Calculated properties

PBEsol ΔSCF on r2SCAN+rVV10 geometries predicts that a surface Co atom (bonded to 9 Co, and to C of the adsorbate; level with the adsorbate-free surface's top heavy atom) beside intact adsorbed PhSH on adsorbate-free Co(0001) (at a coverage of 1.19/nm²) (remark: its lab check passed, but had no case like this; at best metastable, as a reacted form is lower; about the mean of a spin-split line) has a ΔEB(Co 2p3/2) relative to the substrate line of -0.15 eV.